| Crystal | Space group | Case | Theory | Result |
|---|---|---|---|---|
| hexagonal GaNbC2 | #186 | biaxial ε∥ = +1.5%, (11-20) plane | LAK | electron effective mass 0.31 m_0 |
| tetragonal Ga4SbAs2P | #111 | - | mBJ | directionally averaged hole effective mass (harmonic mean) 0.181 m_0 |